- hexagonal Zr$_5$Sn$_3$Se [P6$_3$/mcm, hexagonal], +1.6% biaxial strain in (0001), no Poisson relaxation: DFT (PBEsol) density of states within about 0.4 eV of the Fermi level 0.492 states/eV per atom, energy relative to the unstrained cell 10.11 meV/atom, mean in-plane stress, positive in tension 4.668 GPa
- CdI2-type FeI$_2$: DFT-LDA density of states within about 0.4 eV of the Fermi level 1.276 states/eV per atom, largest spin moment on one atom 3.234 μB; vs measured: ordered moment 3.7 μB (CdI2 type, for Fe)
- tetragonal W$_2$GeSi$_3$ [I4$_1$md, tetragonal], uniaxial [001] strain of +2%, laterally clamped: r2SCAN meta-GGA density of states within about 0.4 eV of the Fermi level 0.142 states/eV per atom, energy relative to the unstrained cell 8.490 meV/atom, uniaxial stress, positive in tension 9.578 GPa
- trigonal NbNBr [P-3m1, trigonal]: r2SCAN meta-GGA density of states within about 0.4 eV of the Fermi level 0.545 states/eV per atom